First-principles data

initially bare monoclinic HfO2(-111), after adsorbing 6.9 HF per nm², 1.31 nm² cell by r2SCAN+rVV10 (remark: a rebuilt layer, which a real surface needn't reach) → VBM position of the slab on the absolute vacuum scale -7.27 eV, E_CBM − E_vac of the slab -2.87 eV
Cu native-oxide surrogate, Cu2O(100) with 5.6 bridging OH per square nanometer, inhibitor layer of trimethoxy(propyl)silane (bound by Si(nPr)(OMe)3 + H* → SiC5H13O2* + CH4O), 1.43 nm² cell, 0.7 molecules per nm² by r2SCAN+rVV10 (remark: this layer may not form) → highest occupied Kohn-Sham eigenvalue of the slab, measured from the vacuum level -3.77 eV, conduction-band edge of the slab with respect to the vacuum level -2.62 eV